Calculated properties

Compound	Case	Functional	Minimum O-Pt distance between adsorbate O and surface Pt [Å]
H2O(ads) on clean Pt(111)	molecularly adsorbed at 0.94 per nm²	rev-vdW-DF2	2.38